According to HSE06 on r2SCAN geometries, InN (hexagonal, P63mc) with 6.25% Se occupancy on the N site (2.0×10²¹ cm⁻³) (periodic array of neutral dopants, at the undoped r2SCAN lattice, no spin-orbit coupling) (remark: not checked against measurements) has a number of free electrons per dopant of 1 and a calculated band gap of the undoped host of 0.668 eV.

According to TASK on r2SCAN geometries, Zn₂SnO₄ (P₄₁₂₂) doped with W on 3.12% of the Zn sites (7.7×10²⁰ cm⁻³) (periodic array of neutral dopants, site beside 6 O, at the undoped r2SCAN lattice, site symmetry 2, no spin-orbit coupling) (remark: not checked against measurements; one dopant per cell can't show mixed charge states) has a number of free electrons per dopant of 1.

According to HSE06 on r2SCAN geometries, GaSb (F-43m) with Ge on 6.25% of the Ga sites (1.1×10²¹ cm⁻³) (periodic array of neutral dopants, at the undoped r2SCAN+rVV10 lattice, no spin-orbit coupling) (remark: not checked against measurements) has a number of free electrons per dopant of 1 and a calculated band gap of the undoped host of 0.838 eV.

At the HSE06 on r2SCAN geometries level, tellurium-doped InSb (F-43m) with a dopant concentration of 4.5×10²⁰ atoms/cm³ (3.12% of the antimony replaced) (periodic array of neutral dopants, at the undoped r2SCAN+rVV10 lattice, no spin-orbit coupling) (remark: not checked against measurements) shows a number of free electrons per dopant of 1 and a calculated band gap of the undoped host of 0.317 eV.

At the LAK on r2SCAN geometries level, InAlP₂(P-4m2):S_P 1.56%, 3.4×10²⁰ cm⁻³ (ordered alloy, periodic array of neutral dopants, at the undoped r2SCAN lattice, no spin-orbit coupling) (remark: not checked against measurements) shows a number of free electrons per dopant of 1.

At the TASK on r2SCAN geometries level, Ge_Ga-substituted α-Ga₂O₃ (R-3c) at an Ge fraction of 1.56% on the Ga site, 6.5×10²⁰ cm⁻³ (periodic array of neutral dopants, at the undoped r2SCAN lattice, no spin-orbit coupling) (remark: not checked against measurements) shows a number of free electrons per dopant of 1.

At the TASK on r2SCAN geometries level, chlorine-doped CdTe (F-43m) with a dopant concentration of 2.3×10²⁰ atoms/cm³ (1.56% of the tellurium replaced) (periodic array of neutral dopants, at the undoped r2SCAN+rVV10 lattice, no spin-orbit coupling) (remark: not checked against measurements) shows a number of free electrons per dopant of 1.

According to LAK on r2SCAN geometries, the F-43m phase of BP with Sn-for-B substitution at 3.12% of the B positions (doping level 1.3×10²¹ cm⁻³) (periodic array of neutral dopants, at the undoped r2SCAN lattice, no spin-orbit coupling) (remark: not checked against measurements) has a number of free electrons per dopant of 1.